HISS gives a missing N atom near the SiO₂-on-Si₃N₄ interface (0.7 Å into the amorphous Si3N4 from interface 1) (remark: one site in one model; shallow levels aren't counted; the defect moves or rebonds away from this site) a stable charge with the Fermi level at the VBM of amorphous Si3N4 of 1 e and a stable charge with the Fermi level at the CBM of amorphous Si3N4 of -1 e.
r2SCAN predicts that Ge at the Zr position next to Al at the Zr position in baddeleyite (zirconia) (charge -3) (remark: such values missed their lab check) has an initial-state O 1s binding-energy shift from the perfect crystal (one atom 4.5 Å from the defect's centre) of -0.91 eV.
r2SCAN predicts that an In atom (bonded to 5 O; 3.89 Å from the defect) at an O vacancy holding one H (charge -1; as H on metal; the missing O was bonded to 1 Ga and 2 Zn; nearest metals Ga at 1.6 Å, Zn at 1.7 Å, Zn at 2.3 Å, Zn at 3.1 Å and Zn at 3.2 Å) in amorphous InGaZnO_x (In/Ga/Zn molar ratio 1/1/4) (remark: such values missed their lab check, which had only other elements; a learned potential made the glass; metals trap two of the electrons, and in HSE06 such forms are almost never as stable as charge +1) has a quadrupole coupling C_Q of ¹¹⁵In of 207 MHz and a field-gradient asymmetry η of 0.75.
HSE06 predicts that Ag on Ga's site in zinc-blende GaAs (space group F-43m) (charge -1, spin 1/2, about C1 symmetry, nucleus: As with 3 Ga at 2.40 to 2.43 Å and 1 Ag at 2.51 Å, 4.09 Å from the atom with the most spin) (remark: sensitive to the k-mesh; the isotropic part lacks core polarization; in a test radical the isotropic part was over 25% off the all-electron value) has a principal ⁷⁵As hyperfine value (smallest in size) of 2.24 MHz, a principal ⁷⁵As hyperfine value (middle in size) of 3.81 MHz and a principal ⁷⁵As hyperfine value (largest in size) of 63.4 MHz.